{"formula": "silicon-doped HfO₂, orthorhombic, space group Pbcn (No. 60), 6.25% cation-site doping", "case": "clamped to the polar phase's (111) plane at +2% biaxial strain, in its own lowest orientation, one quasi-random Hf30Si2O64 cell", "xc": "HSE06 on r2SCAN+rVV10 geometries", "remark": "not checked against measurements; the polar phase is strongly distorted", "relative energy with respect to the ferroelectric Pca2_1 film [meV per formula unit]": -19.6}
{"formula": "diamond cubic silicon", "sg": "Fd3̄m", "case": "substitutional carbon dopant adjacent to a substitutional gold dopant (C_Si–Au_Si), charge -1, C3v symmetry, local vibrational mode: the only one, 2-fold degenerate", "xc": "DFT-r2SCAN", "mode kinetic energy fraction on the defect C": 0.79, "fraction of the mode's kinetic energy on a Si atom 1.92 Å from the defect's C atom": 0.07, "higher of the kinetic energy distribution (KED) fractions for the 2 silicon atoms 1.93 Å from the defect's carbon": 0.07, "kinetic energy fraction of the mode localized on the smaller contributor of the 2 Si neighbors at 1.93 Å from the defect C": 0.07}
{"formula": "ionizing collision of an electron with a free FeBr(CO)₂ molecule producing Fe(CO)₂ + Br⁺ + 2e", "xc": "B2GP-PLYP-D3(BJ)//ωB97X-D3(BJ)", "remark": "not checked against measurements; the double hybrid and the other functionals disagree; a ground state's spin is unsure; spin-contaminated", "thermodynamic threshold energy at 0 K [eV]": 14.63}
{"formula": "α-quartz SiO2", "sg": "P3221", "case": "F on O's site, net spin 1 μB at charge 0 and 0 μB at charge -1, in a metastable form at charge -1", "xc": "HISS", "remark": "one charge is never the lowest (negative U); such values missed their lab check", "emission FWHM at 0 K for hole capture in charge state -1 [eV]": 0.71}
{"formula": "near-interfacial V_O in an amorphous Al₂O₃/In₃GaZn₂O₈ bilayer, both layers amorphous", "case": "2.6 Å into the amorphous In3GaZn2O8 from interface 1", "xc": "DFT-HSE06", "remark": "one site in one model; shallow levels aren't counted; the defect moves or rebonds away from this site; a lower structure may be missing", "energetically favored charge state with the Fermi level at the top of the valence band of amorphous In₃GaZn₂O₈ [e]": 2, "most stable charge state when EF lies at the CBM of a-In₃GaZn₂O₈ [e]": 0.00}
{"formula": "BHCl₂* on Cu(111)", "xc": "rev-vdW-DF2", "remark": "this method missed its lab check", "adsorption energy E_ads (negative = bound) [eV]": -0.67, "energy of formation from HCl(g), BH₃(g) and H₂(g) [eV]": -2.46}
{"formula": "dissociative electron attachment to gas-phase AlH₂(SiH₃) yielding AlH(SiH₃)⁻ + H", "xc": "CCSD(T)//ωB97X-D3(BJ)", "remark": "not checked against measurements", "thermodynamic threshold energy at 0 K [eV]": 1.97}
{"formula": "β-Si₃N₄(0001) slab capped with 6.0 NH₂/nm² and 6.0 NH/nm²", "case": "etch step (*N)2(*NH)SiH + HCl(g) → (*N)2(*NH)SiCl + H2(g) (HCl replacing H), 1.50 nm² cell", "xc": "r2SCAN+rVV10", "Si-Cl distance at the transition state (a bond that the reaction forms) [Å]": 2.71, "H-H distance at the transition state (a bond that the reaction forms) [Å]": 0.81, "scissile Cl–H bond length in the transition structure [angstrom]": 1.99, "scissile Si–H bond length in the transition structure [angstrom]": 1.83, "transition-state imaginary frequency ν‡ (lower limit) [cm⁻¹]": 298}
{"formula": "SiO2 on Si(111)", "case": "O atom (bonded to 2 Si at 1.64 Å with an angle of 122°; 2.6 Å from the defect's centre; 2.6 Å into the amorphous SiO2 from the interface) at an O vacancy (charge 0; 2.2 Å into the amorphous SiO2 from the interface) in a stack", "xc": "PBEsol ΔSCF on HSE06 geometries", "remark": "atoms' shifts narrowly missed their lab check; one small model of the interface", "O 1s CLS vs. mean BE inside defect-free a-SiO₂ [eV]": -0.64, "O 1s core-level shift in the initial-state approximation, relative to the average for atoms inside the amorphous SiO₂ in the absence of the defect [eV]": 0.01, "final-state relaxation component of the oxygen 1s photoemission shift from the average line inside the amorphous SiO₂ before the defect is introduced [eV]": -0.65}
{"formula": "unimolecular decomposition of TaH₂Cl₃(g) to TaHCl₃(g) and H(g)", "xc": "B2GP-PLYP-D3(BJ)//ωB97X-D3(BJ)", "remark": "not checked against measurements", "bond dissociation energy (BDE) at 0 K [eV]": 2.53}
{"formula": "HfCp2Cl2 adsorbed on bare monoclinic WO3(001)", "case": "coverage 0.92 per nm², reacted: split into HfC10H10Cl (on O and W) and Cl (on W), 1 Hf-Cl bond opened", "xc": "rev-vdW-DF2//r2SCAN+rVV10", "remark": "not checked against measurements; other products may be lower", "energy change on reactive adsorption of the gas-phase molecule (negative if exothermic) [eV]": -1.34}
{"formula": "low-density amorphous structure of InGaZnO₄ at 5.53 grams per cubic centimetre", "case": "In atom (with a share of the trapped electrons; neighbours O at 2.09, 2.23, 2.31 and 2.42 Å; nearest metal Zn at 2.79 Å; 1.69 Å from the defect) at an O vacancy holding one H (charge -1; as H on metal; the missing O was bonded to 2 In and 1 Zn; nearest metals Zn at 1.7 Å, In at 1.7 Å, In at 2.3 Å, Zn at 3.2 Å and In at 3.3 Å)", "xc": "HSE06 ΔSCF on r2SCAN geometries", "remark": "not checked against measurements; a learned potential made the glass; metals trap two of the electrons, and in HSE06 such forms are almost never as stable as charge +1; without the cell's charged background, about 0.2 eV higher per unit of positive charge", "In 3d XPS binding energy shift vs. the mean over In atoms in the defect-free film [eV]": -0.58}
{"formula": "magnesium-doped Hf₀.₅Zr₀.₅O₂ in the polar Pca2_1 phase, Mg on 3.12% of cation sites with compensating V_O on 1.56% of O sites", "case": "(001) film at -3% biaxial strain, one quasi-random Zr16Hf15MgO63 cell, uniform polarization reversal through the tetragonal structure", "xc": "HSE06 on r2SCAN+rVV10 geometries", "remark": "not checked against measurements", "barrier height for polarization switching [meV per formula unit]": 48.4}
{"formula": "isolated slab with 8 metal-atom layers built from bulk antipolar Pbca ZrO₂ in the (010) orientation", "case": "indexed on a 10.1 × 5.3 × 5.1 Å cell, bare", "xc": "r2SCAN+rVV10", "remark": "not checked against measurements", "average metal–oxygen bond distance for surface O bonded to 2 cations [angstrom]": 1.96, "mean net Bader charge of surface O coordinated to 2 metal atoms [e]": -1.21, "average metal–oxygen bond distance for surface O bonded to 3 cations [angstrom]": 2.10, "mean net Bader charge of surface O coordinated to 3 metal atoms [e]": -1.33, "average metal–oxygen bond distance for surface O bonded to 4 cations [angstrom]": 2.26, "mean net Bader charge of surface O coordinated to 4 metal atoms [e]": -1.38}
{"formula": "Ta-substituted R3m InGaZnO₄ (Ga-site fraction 6.25%, dopant density 7.7×10²⁰ cm⁻³)", "case": "crystal with Ga and Zn in separate layers, periodic array of neutral dopants, at the undoped r2SCAN lattice", "xc": "DFT-r2SCAN", "remark": "not checked against measurements", "direction-averaged linear strain of the lattice at zero stress [%]": 0.435, "c-axis lattice strain upon cell relaxation [%]": 0.264, "lattice strain ε⊥c for an unconstrained cell [%]": 0.521, "fractional lattice constant change divided by dopant number density [Å³]": 5.68, "computed lattice-strain contribution to the doping-induced band gap change [eV]": -0.046}
{"formula": "gas-phase reaction SnMe3(OEt) → SnMe3(OH) + C2H4", "xc": "transition-state theory on CCSD(T)//PBE0-D3(BJ)", "remark": "not checked against measurements", "lg(k∞/s⁻¹) at T = 200 °C": -15.0, "lg(k∞/s⁻¹) at T = 300 °C": -10.0, "lg(k∞/s⁻¹) at T = 400 °C": -6.4}
{"formula": "monoclinic HfO2", "sg": "P21/c", "case": "Nb on Hf's site, net spin 0 μB at charge +1 and 1 μB at charge 0", "xc": "DFT-HSE06", "remark": "from an extrapolated curve; such barriers missed their lab check, and real ones can be far lower", "classical electron-capture energy barrier from the crossing of the configuration-coordinate curves, initial charge +1 [eV]": 0.30}
{"formula": "H-transfer step from adsorbed CH₂CHCHCH₂ to the Rh(111) surface, CH₂CHCHCH₂* → CH₂CHCCH₂* + H*", "xc": "r2SCAN+rVV10//rev-vdW-DF2", "remark": "not checked against measurements; the slab's lower magnetic state isn't used", "ΔEr (each adsorbed species calculated separately) [eV]": -0.06}
{"formula": "ordered Hf₀.₅Zr₀.₅O₂", "sg": "Pc", "case": "oxygen vacancy adjacent to a substitutional carbon impurity at the oxygen site (V_O–C_O), polar orthorhombic phase, Hf and Zr in alternate (001) planes, charge +3, spin 1/2, on the O site with 1 Hf and 2 Zr at a mean 2.11 Å and the O site with 2 Hf and 1 Zr at a mean 2.11 Å, about C1 symmetry, nucleus: O with 2 Hf at 2.13 to 2.28 Å and 2 Zr at 2.16 to 2.22 Å, 2.69 Å from the atom with the most spin", "xc": "DFT-HSE06", "¹⁷O principal hyperfine coupling constant (smallest in magnitude) [MHz]": -0.48, "¹⁷O HFC principal value Aii (second largest in magnitude) [MHz]": -0.74, "principal component of A(¹⁷O) with the largest absolute value [MHz]": -17.3, "core contribution to the ¹⁷O Fermi contact term [MHz]": 4.34}
{"formula": "isolated P⁰–Ba⁰ atom pair", "case": "lowest electronic state found", "xc": "scalar-relativistic r2SCAN", "HOMO energy at 2 Å [eV]": -3.29, "HOMO energy at 2.2 Å [eV]": -3.78, "HOMO energy at 2.4 Å [eV]": -3.46}
{"formula": "aqueous cleavage of the Si-C bond of SiF-CH2 at a corner of the cage Si4(CH2)6, whose other corners bear H (a cluster model of SiC) by F⁻", "case": "3 further explicit waters, etchant at 1 mol/L, associative path", "xc": "r2SCAN-D4/SMD//B3LYP-D4", "remark": "this method missed its lab check", "relative Gibbs energy of the pre-reactive complex (25 °C, separated reactants as zero) [kJ/mol]": 33.3, "Gibbs free energy of the first transition state (Si-F bond formation) relative to the separated reactants at 25 °C [kJ/mol]": 93.7, "ΔG of the adduct intermediate with respect to the separate reactants at 25 °C [kJ/mol]": 89.3, "G_rel of TS2 (Si–C scission + 2 H transfers, 25 °C, zero at isolated reactants) [kJ/mol]": 155.2, "Gibbs free energy change from the separated reactants to the product complex at 25 °C [kJ/mol]": -30.3}
{"formula": "interstitial Ti inside the layer in free-standing monolayer 2H-WS2", "xc": "DFT-HSE06", "remark": "the same atoms are lower as another defect; such values missed their lab check", "(2-/-) charge transition level above the VBM [eV]": 2.78, "(2-/-) charge transition level below the CBM [eV]": -0.42, "vacuum-aligned ε(-1/-2) [eV]": -3.34}
{"formula": "bare TiN(100)", "case": "reaction WCl5 → WCl4* + Cl* at a full inhibitor layer of acetic acid (bound by AcOH → C2H3O2* + ½ H2; 5.6 per nm²), 1.78 nm² cell", "xc": "optB88-vdW//r2SCAN+rVV10", "remark": "not checked against measurements; a product has no bond to the surface, and might desorb", "adsorbed-product state energy with respect to the isolated reactants [eV]": 1.23}
{"formula": "the gas-phase reaction Mo(cyclo[CH2CHCHCHCHCHCH])(CO)2 + Si(OH)(NH2)3 → MoH(cyclo[CH2CHCHCHCHCHCH])(OSi(NH2)3)(CO)2", "case": "second reactant: a molecular model of a silanol on nitride; surface modeled: silicon nitride", "xc": "transition-state theory with Eckart tunneling on PW6B95-D3(BJ)//ωB97X-D3(BJ)", "remark": "not checked against measurements", "log10 of the high-pressure-limit rate constant (cm³ molecule⁻¹ s⁻¹) at 100 °C": -17.7, "log10 of the high-pressure-limit rate constant (cm³ molecule⁻¹ s⁻¹) at 200 °C": -17.5, "log10 of the high-pressure-limit rate constant (cm³ molecule⁻¹ s⁻¹) at 300 °C": -17.3, "log10 of the high-pressure-limit rate constant (cm³ molecule⁻¹ s⁻¹) at 400 °C": -17.2}
{"formula": "zinc-blende aluminum phosphide", "case": "interstitial hydrogen atom (Hᵢ), with the pure elements as reservoirs", "xc": "rev-vdW-DF2 with HSE06 band edges", "remark": "not checked against measurements", "formation energy (EF = Eg/2) [eV]": 1.29, "equilibrium charge state for a mid-gap Fermi level [e]": 1}
{"formula": "WSi2", "sg": "I4/mmm", "case": "Ru on W's site at the stacking fault on (110), with a shift of 1/4[1-11]", "xc": "RPBE on r2SCAN geometries", "remark": "not checked against measurements", "E_seg at the site nearest the fault plane, negative for binding [eV]": -0.129}
{"formula": "gas-phase ion-pair formation e⁻ + MoO2MeCl → Mo(O)MeCl⁺ + O⁻ + e⁻", "xc": "PBE0-D3(BJ)//ωB97X-D3(BJ)", "remark": "not checked against measurements", "thermodynamic threshold energy at 0 K [eV]": 13.22}
{"formula": "amorphous In-Ga-Zn oxide (In:Ga:Zn = 1:2:1)", "case": "O atom (neighbours Ga at 1.91 Å (which has 4 O), Ga at 1.94 Å (4 O), In at 2.27 Å (6 O), In at 2.32 Å (5 O); 3.5 Å from the defect) at an O vacancy (charge +1; the missing O was bonded to 1 In, 1 Ga and 1 Zn; nearest metals Ga at 1.9 Å, Zn at 2.0 Å, In at 2.6 Å, In at 3.1 Å and Ga at 3.4 Å)", "xc": "HSE06 on r2SCAN geometries", "remark": "not checked against measurements; a learned potential made the glass; this form is never the stable one in HSE06", "Fermi contact coupling A_iso of ¹⁷O [MHz]": -83.0, "principal ¹⁷O hyperfine coupling constant of smallest magnitude [MHz]": -72.0, "¹⁷O HFC tensor principal value of intermediate magnitude [MHz]": -72.0, "principal value of A(¹⁷O) with the largest magnitude [MHz]": -104}
{"formula": "gaseous Si(vinyl)F3", "case": "name: trifluoro(vinyl)silane", "xc": "CCSD(T)//ωB97X-D3(BJ)", "remark": "not checked against measurements; the ion is at best metastable; a dipole-bound anion wouldn't show in this basis", "adiabatic electron affinity [eV]": -0.20}
{"formula": "the gas-phase dissociation MgCl(OtBu) → MgCl + OtBu", "xc": "PBE0-D3(BJ)//ωB97X-D3(BJ)", "remark": "not checked against measurements", "bond dissociation energy (BDE) at 0 K [eV]": 3.85}
{"formula": "bare, unpassivated (101̄0) GaN", "case": "C atom (bonded to H and 2 C; one of 5 alike) of intact adsorbed aniline, coverage 1.01 per nm²", "xc": "PBEsol ΔSCF on r2SCAN+rVV10 geometries", "remark": "not checked against measurements", "core-level C 1s binding-energy shift (relative to C bonded to H and 2 C in gaseous aniline, 1.39 and 1.40 Å from its heavy neighbours) [eV]": 0.27}
{"formula": "isolated Zn⁰–Ag⁰ atom pair", "case": "lowest electronic state found, head-on collision, by centre-of-mass energy", "xc": "scalar-relativistic Hartree-Fock", "remark": "not checked against measurements", "closest-approach distance at 1000 eV [angstrom]": 0.619, "closest-approach distance at 3000 eV [angstrom]": 0.4487}